Calculated properties

r2SCAN+U gives the (100) surface of orthorhombic FeGaO3 (Pna21) (ending in 3 O over Fe2Ga2O3) a calculated gap at face of 2.28 eV.